DFT results

the gas-phase dissociative electron attachment e⁻ + SiF3(NHtBu) → SiF2(NHtBu) + F⁻ by r²SCAN-D4//ωB97X-D3(BJ) (remark: not checked against measurements) => minimum energy thermochemically required for the reaction at 0 K 3.57 eV
H⁺ fragment ion production via e⁻ + SiHFBrI → SiFBrI + H⁺ + 2e⁻ in the gas phase by B2GP-PLYP-D3(BJ)//ωB97X-D3(BJ) (remark: not checked against measurements) => minimum energy thermochemically required for the reaction at 0 K 17.28 eV
dissociative attachment process e + GaBr2I → I⁻ + GaBr2 in the gas phase by r²SCAN-D4//ωB97X-D3(BJ) (remark: not checked against measurements) => minimum energy thermochemically required for the reaction at 0 K -0.20 eV
the gas-phase ion-pair formation e⁻ + ZnH(CF3) → Zn(CF3)⁺ + H⁻ + e⁻ by r²SCAN-D4//ωB97X-D3(BJ) (remark: not checked against measurements) => minimum energy thermochemically required for the reaction at 0 K 10.82 eV
gas-phase dissociative ionization e⁻ + InH2(NHtBu) → InH(NHtBu)⁺ + H + 2 e⁻ by PBE0-D3(BJ)//ωB97X-D3(BJ) (remark: not checked against measurements) => minimum energy thermochemically required for the reaction at 0 K 9.10 eV
the gas-phase dissociative electron attachment e⁻ + In(MeCp)Me → In(MeCp)⁻ + CH3 by PBE0-D3(BJ)//ωB97X-D3(BJ) (remark: not checked against measurements) => minimum energy thermochemically required for the reaction at 0 K 0.37 eV
gas-phase ion-pair formation e⁻ + MoCp(allyl)(CO) → MoCp(CO)⁺ + allyl⁻ + e⁻ by PBE0-D3(BJ)//ωB97X-D3(BJ) (remark: not checked against measurements; a ground state's spin is unsure) => minimum energy thermochemically required for the reaction at 0 K 9.32 eV
gas-phase dissociative ionization e⁻ + AlMe2(OSiMe3) → AlMe2⁺ + OSiMe3 + 2 e⁻ by PBE0-D3(BJ)//ωB97X-D3(BJ) (remark: not checked against measurements) => minimum energy thermochemically required for the reaction at 0 K 11.80 eV
Br⁺ fragment ion production via e⁻ + WOBr4 → WOBr3 + Br⁺ + 2e⁻ in the gas phase by B2GP-PLYP-D3(BJ)//ωB97X-D3(BJ) (remark: not checked against measurements) => minimum energy thermochemically required for the reaction at 0 K 13.99 eV
the gas-phase dissociative ionization e⁻ + IrH(CO)3 → Ir(CO)3 + H⁺ + 2 e⁻ by B2GP-PLYP-D3(BJ)//ωB97X-D3(BJ) (remark: not checked against measurements) => minimum energy thermochemically required for the reaction at 0 K 16.88 eV
the gas-phase ion-pair formation e⁻ + S(OH)(OiPr) → S(OiPr)⁺ + OH⁻ + e⁻ by r²SCAN-D4//ωB97X-D3(BJ) (remark: not checked against measurements) => minimum energy thermochemically required for the reaction at 0 K 9.60 eV
the gas-phase dissociative ionization e⁻ + SiCl2(NHtBu) → SiCl2 + NHtBu⁺ (rearranged) + 2 e⁻ by PBE0-D3(BJ)//ωB97X-D3(BJ) (remark: not checked against measurements) => minimum energy thermochemically required for the reaction at 0 K 7.58 eV